Simulation summary

- ZnTe (F-43m) with P on 6.25% of the Te sites (1.1×10²¹ cm⁻³), periodic array of neutral dopants, at the undoped r2SCAN+rVV10 lattice, no spin-orbit coupling: TASK on r2SCAN geometries (remark: the same calculation in HSE06 missed its lab check) Burstein–Moss shift of the undoped host at the same hole concentration in the rigid-band approximation 0.452 eV, rigid-band optical mass of the undoped host at the same hole density 0.537 m0, bare plasma energy for the same number of holes in the rigid bands of the undoped host 1.69 eV
- the reaction Co(iPr-amd)2* + O* → Co(iPr-amd)* + CH3CH(CH3)NC(CH3)(O)NCH(CH3)CH3* on Co(0001), iPr-amd: N,N'-diisopropylacetamidinate: harmonic transition-state theory on RPBE//rev-vdW-DF2 (remark: close to its periodic image, so may depend on the cell's size; the barrier may be too low, as DFT didn't follow the whole path; the barrier may be far too high, as the path may not begin at the reactant's lowest pose; only an estimate, as no saddle converged) log10 k_fwd (s⁻¹ per site, unit coverages) at 200 °C -32.0, log10 k_fwd (s⁻¹ per site, unit coverages) at 300 °C -24.8, log10 k_fwd (s⁻¹ per site, unit coverages) at 400 °C -19.8, log10 of the reverse rate constant in s⁻¹ at 300 °C, per site at unit coverages -16.4
- monoclinic HfO2 (space group P21/c), Nb on Hf's site next to interstitial F, charge -1, spin 1/2, about C1 symmetry, nucleus: Nb with 7 O at 2.02 to 2.35 Å and 1 F at 2.50 Å, part of the defect and with the most spin: r2SCAN on HSE06 geometries (remark: transition-metal guests' couplings missed their lab check; the orbital term is left out, and may be large; in a test radical the isotropic part was over 25% off the all-electron value) dipolar ⁹³Nb hyperfine coupling T (A∥ = A_iso + 2T) -84.9 MHz
- polar α-In2Se3-type monolayer Ga2Te3 carrying a H-MoTe2 monolayer on top, 2×2 on √3×√3 cells, rotated by 30°, the polar layer strained to fit, the polar layer's dipole away from H-MoTe2, which lies on its sixfold side: HSE06 on r2SCAN+rVV10 geometries (remark: not checked against measurements) valence band offset (H-MoTe2's edge minus the polar layer's) 0.259 eV, valence band edge of H-MoTe2 relative to the vacuum below the polar layer -4.380 eV, conduction band offset (H-MoTe2's edge minus the polar layer's) 1.085 eV, conduction band edge of H-MoTe2 relative to the vacuum below the polar layer -2.847 eV
- interstitial H near the interface of SiO2 on the polar faces of Al0.25Ga0.75N, 3.4 Å into the Al0.25Ga0.75N from interface 1, the metal face, (0001), of Al0.25Ga0.75N against SiO2, bonded to 1 N at charge +1, bonded to 2 Al + 1 Ga at charge -1: HISS (remark: one site in one model; shallow levels aren't counted; its depth differs with its charge) lowest-energy charge state with the Fermi level at the Al0.25Ga0.75N valence band edge 1 e, stable defect charge state at EF = EC of Al0.25Ga0.75N -1 e
- 3C-silicon carbide, silicon-site chromium (Cr_Si), 3C polytype, charge +1, spin 1/2, about D2d symmetry, nucleus: C with 1 Cr at 1.90 Å and 3 Si at 1.90 to 1.92 Å, 1.9 Å from the atom with the most spin, mean of 4 alike: r2SCAN on HSE06 geometries (remark: in a test radical the isotropic part was over 25% off the all-electron value) isotropic ¹³C hyperfine coupling constant -25.0 MHz, ¹³C anisotropic hyperfine parameter b (A∥ = a + 2b) 2.20 MHz
- ZrSiO4 with an amorphous structure, reaction Si-O + H2 → Si-H + H-O of one molecule with one Si-O bond, one site selected for a low-lying product, d(Si–O) = 1.67 Å, attacked Si with 4 O neighbors, leaving O with 1 Si and 2 Zr, ∠ at O = 98° and 105° from this bond: r2SCAN on r2SCAN+rVV10 geometries (remark: the same calculation in r2SCAN+rVV10 missed its lab check on reaction energies; a learned potential made the glass; the search is unsure in glasses with a metal) energy change on reaction, starting from the free gas and the gas-free glass (negative when favoured) 0.60 eV
- SiO2/4H-SiC structure with polar interfaces, O atom (bonded to 2 Si at 1.65 to 1.69 Å with an angle of 144°; 1.1 Å from the defect's centre; 0.4 Å into the 4H-SiC from the interface at the Si face (0001) of 4H-SiC) at a C vacancy (charge 0; 1.3 Å into the 4H-SiC from the interface at the Si face (0001) of 4H-SiC) in a stack: PBEsol ΔSCF on HSE06 geometries (remark: atoms' shifts narrowly missed their lab check; one small model of the interface; atoms move off their sites; includes this model's interface dipole) O 1s CLS vs. mean BE inside defect-free a-SiO2 -0.84 eV, initial-state contribution to the O 1s core-level shift relative to the mean line position inside defect-free amorphous SiO2 0.46 eV, O 1s CLS, screening part (ref. mean line inside defect-free a-SiO2) -1.30 eV
- gaseous PCl2(SMe), name: dichloro(methanethiolato)phosphine: binary-encounter-Bethe (BEB) theory on Hartree-Fock orbitals with an ωB97M-V threshold (remark: this method missed its lab check) maximum total EI cross section 15.7 Å²
- Si(OH)-CH2 at a corner of Si4(CH2)6 (other corners bearing H, cluster model of SiC) + OH⁻ in water, Si-C bond cleavage, explicit solvation by 3 further H2O, 1 mol dm⁻³ etchant, by an associative mechanism: ωB97M-V/C-PCM//B3LYP-D4 (remark: this method missed its lab check) G(reactant complex) − G(separated reactants) at 25 °C 0.3 kJ mol⁻¹, Gibbs free energy of the first transition state (Si-O bond formation) relative to the separated reactants at 25 °C 87.2 kJ mol⁻¹, ΔGIM relative to the sum of the isolated reactants (adduct intermediate, T = 25 °C) 76.5 kJ mol⁻¹, ΔG(isolated reactants → transition state 2) for Si–C cleavage accompanied by H transfer at 25 °C 122.1 kJ mol⁻¹, relative Gibbs energy of the post-reaction complex (25 °C, separated reactants as zero) -68.4 kJ mol⁻¹
- TiB2 (space group P6/mmm), Os on B's site, rich limits set by the pure elements or spontaneous vacancies, ignoring other compounds: r²SCAN (remark: not checked against measurements; may not be converged with the cell's size) defect formation energy of dissolved Os, Ti-rich chemical potentials, bulk Os reference 6.52 eV, defect formation energy of dissolved Os, B-rich chemical potentials, bulk Os reference 8.20 eV
- Si-doped Σ13 (510)[001] symmetric tilt grain boundary of bcc W, interstitial, 1.3 solute atoms/nm²: PBEsol+SOC + Landauer transport (remark: the same calculation in r2SCAN missed its lab check on pure metals' clean boundaries; may not be converged) solute-induced increase in specific grain boundary resistance 0.010 fΩ m², resistance-area product 0.952 fΩ m², ⟨R⟩, average electron reflection probability 43.6 %, Landauer conductance per unit cross-sectional area 0.4583 ×10¹⁵ S/m²
- CO–H bond-breaking step HCO* → CO* + H* on Al-terminated D023-ZrAl3(110): rev-vdW-DF2 (remark: not checked against measurements) energy of reaction with all species adsorbed separately 0.27 eV
- hexagonal La2O3 (space group P-3m1), Hf on La's site next to interstitial O, in its lowest form at each charge: HSEsol (remark: the supercell may bias an open shell's anisotropy; not checked against measurements) dE_f/dε_∥ ((001) biaxial strain, tension positive, charge state +2, EF = E_VBM) 16 meV/%, strain sensitivity of the defect formation energy under [100] uniaxial tensile stress, signed minimum over orientations (q = +2, Fermi level at VBM) -23 meV/%, strain coefficient of the formation energy (tension positive) for uniaxial loading along [100] with free lateral relaxation, most positive over orientations, charge +2, Fermi level at EV 55 meV/%
- the aqueous oxidation of the Al-As bond of Al(OH)2(H2O)-AsH2 (a cluster model of AlAs) by H2O2, 3 further explicit waters, etchant at 1 mol/L, multistep oxidation: ωB97M-V/C-PCM//B3LYP-D4 (remark: this method missed its lab check; the metal has fewer neighbors than in many solids, so may react far more easily than its film; the metal may hold too few waters; ωB97M-V's barriers on metals are below measured ones) Gibbs energy of activation at 25 °C taken as the largest increase from the reactants or any preceding minimum 61.8 kJ mol⁻¹, log10 of the Eyring rate constant per bond (s⁻¹) at 25 °C and 1 M etchant 2.0
- CoSi (space group P213), free-standing 1.77 nm thick (111) film, 28 atomic layers, unlike faces with the top one Co-terminated and cut 0.71 Å above the next Si layer, 300 K, current along [1-21]: r²SCAN (remark: not checked against measurements; magnetic here, unlike the bulk, perhaps spuriously; functionals differ widely on its moments) ballistic electrical conductance per unit width with a rigid -0.2 eV shift of the Fermi level 3.12 G₀/nm, ballistic electrical conductance per unit width with a rigid -0.1 eV shift of the Fermi level 1.92 G₀/nm, ballistic electrical conductance per unit width with a rigid +0.1 eV shift of the Fermi level 2.20 G₀/nm, ballistic electrical conductance per unit width with a rigid +0.2 eV shift of the Fermi level 3.68 G₀/nm
- reactant complex of the gas-phase abstraction Ir(MeCp)(chd) + O → Ir(cyclo[CH2CHCHCHCHCH])(MeCp) + OH, triplet; chd: 1,3-cyclohexadiene: ωB97M-V//ωB97X-D3(BJ) (remark: not checked against measurements) relative enthalpy ΔH at 298 K (isolated reactants taken as zero) -171.7 kJ mol⁻¹
- reaction CH3C(O)CHC(CH2)O* + O* → CH2C(O)CHC(CH2)O* + OH* on the Ir(100) surface: rev-vdW-DF2 (remark: not checked against measurements) energy of reaction with all species adsorbed separately -0.51 eV
- rutile TiO2 (space group P42/mnm), Pt on Ti's site, net spin 0 μB at charge 0 and 1 μB at charge -1: DD-r2SCAN + one-dimensional multiphonon theory with HSE06 coupling (remark: depends on the cell's size; from an extrapolated curve; such values missed their lab check badly, and real capture can be far faster) direct multiphonon electron capture cross-section at 300 K, charge state 0 1.8e-15 cm²
- Cl-covered Ge(001)-2×1, reaction SiH2(g) + Cl* → SiH2Cl* (insertion in a surface bond) at a surface Sn atom next to Ge, 2.56 nm² cell: RPBE//r2SCAN+rVV10 (remark: not checked against measurements; a lower path may exist; a structure isn't fully relaxed) ΔE‡ measured from the infinitely separated reactants -0.76 eV
- polar Pca2₁ phase of HfO2 with 6.25 cat.% La and compensating vacancies on 1.56% of O sites, (111) film with εxx = εyy = 0% in the film plane, one Hf30La2O63 SQS supercell, homogeneous reversal via space group Pbcm, O atoms traversing the cation planes: r2SCAN+rVV10 volume per cation at the transition state 33.26 Å³, computed Eg (at the transition state) 3.97 eV
- reaction Ru(acac)3(g) → Ru(s) + 9/2 C2H4(g) + 6 CO(g) + 3/2 H2(g), acac: acetylacetonate: ωB97M(2) with measured sublimation enthalpies (remark: the same calculation in ωB97M-V missed its lab check) change in enthalpy on reaction, ΔH, at 298 K 6.94 eV
- interstitial B at the coincidence interface of B20 CoSi(001) with Ru(0001), one solute per 0.96 nm² of interface, lattice-matched at 5:15 surface cells with a 11.6° twist, mismatch strain of 2.5% and -1.4% taken up by Ru: r²SCAN (remark: not checked against measurements; an idealized interface, with no sites tried inside the Ru; r2SCAN probably overstates its magnetism; the host has moments that may be an artifact; the interface was relaxed in a higher electronic state; the conductor would break within itself first) free-surface segregation energy from an interstitial site in bulk CoSi (negative if bound) (solute on the Ru fracture surface) -2.98 eV
- Re (space group P63/mmc), Au migration by the vacancy mechanism, on Re's site, paired with a vacancy of Re: r²SCAN q_Bader(Au) at the transition state -0.72 e, magnetic moment of Au at the transition state 0 Bohr magnetons, relaxation volume ΔV_rel at the transition state -1.5 Å³, minimum Au-Re distance at the transition state 2.76 Å